Computed values

Task: estimate the r2SCAN+rVV10 result for the reaction Al-O + H2 → Al-H + H-O of one molecule with one Al-O bond in amorphous-phase Al₃O₃N (one typical site, r(Al–O) = 1.79 Å, CN of attacked Al = 2 O + 2 N, CN of leaving O = 3 Al, θ(Al–O–Al) = 119°, 139° from the reacting bond) (remark: barely checked against measurements; a learned potential made the glass; other bonds change too; probably about 0.2 eV too low, to judge by coupled cluster on molecules; the search is unsure in glasses with a metal; the attacked bond doesn't fully break).
Answer: transition-state energy (relative to the free gas and the empty glass) 2.72 eV